crystal	system	method	remark	Franck–Condon energy E_FC in final charge state -1, from the ground-state geometry of initial charge state -2 [eV]	electron–phonon coupling strength (Huang–Rhys factor) in charge state -1, from the geometry of charge state -2	energy of the effective phonon mode at charge -1, 1D configuration coordinate for the -1/-2 transition [meV]	Franck–Condon energy E_FC in final charge state -2, from the ground-state geometry of initial charge state -1 [eV]	electron–phonon coupling strength (Huang–Rhys factor) in charge state -2, from the geometry of charge state -1	energy of the effective phonon mode at charge -2, 1D configuration coordinate for the -1/-2 transition [meV]
rutile (titania)	Co_Ti, spin-polarized, total moment 4 μB at charge state -1 and 3 μB at charge state -2	HISS	the spin is unsure; depends on the cell's size; such values missed their lab check	0.92	12	72	0.90	12	69